Simulation summary

r2SCAN meta-GGA run on SrPa2Pt3P3 in P-6m2 finished: formation energy = -1.27 eV/atom
r2SCAN meta-GGA run on LiBa2LaPb2 in P-4m2 finished: density = 6.12 g/cm³, energy above competing phases = -8 meV/atom, cohesive energy = 3.25 eV/atom
a fit to the RPA's screening (on r2SCAN's bands) run on Hg2P2O7·2H2O in P-1 finished: inverse range of the screening = 1.38 Å⁻¹
r2SCAN+D4 run on Ta2BSe2 in R-3m finished: volume = 17.5 Å³/atom